Computed values

[r²SCAN] orthorhombic ZnPbSrSb₂ (space group Cmc2₁), lattice parameters set to SrSnZnSb₂ values: average distance from each atom to its closest neighbor = 2.941 Å, average distance from the Pb site to its 14 nearest neighbors = 3.505 Å
[r²SCAN] orthorhombic Re₄Ta₃Si (space group Pmmm), lattice parameters set to V₃Re₄Si values: average distance from each atom to its closest neighbor = 2.567 Å, average distance from the Ta site to its 8 nearest neighbors = 2.616 Å
[PBEsol] rhombohedral LaRbS₂ (space group R3̄m), lattice parameters set to RbLaSe₂ values: average distance from each atom to its closest neighbor = 3.091 Å, average distance from the S site to its 3 nearest neighbors = 2.945 Å
[r²SCAN] hexagonal Bi₂Hf₆P (space group P6̄2m), lattice parameters set to Ti₆Bi₂P values: average distance from each atom to its closest neighbor = 2.654 Å, Hf-site bond distance averaged over the first neighbor shell = 2.854 Å
[r²SCAN] LaZnGa3 (space group I-4m2), +1.8% shear strain between [100] and [001]: average distance from each atom to its closest neighbor = 2.668 Å, maximum first-shell La–neighbour separation r_max = 3.492 Å
[PBEsol] TaVPt2 (space group P4/mmm), on the lattice of VCrPt2: average distance from each atom to its closest neighbor = 2.623 Å, average distance from the Ta site to its 12 nearest neighbors = 2.715 Å
[r²SCAN] monoclinic Y₆N₅F (space group C2/m), ε_biax = +2% in the (001) plane, all other strains zero: average distance from each atom to its closest neighbor = 2.390 Å, d_min(N–first shell) = 2.335 Å, maximum first-shell N–neighbour separation r_max = 2.522 Å
[r²SCAN] Y2BiO2 (space group I4/mmm), +3.6% uniaxial strain along [100], other dimensions held: average distance from each atom to its closest neighbor = 2.502 Å, d_min(O–first shell) = 2.224 Å, maximum first-shell O–neighbour separation r_max = 2.262 Å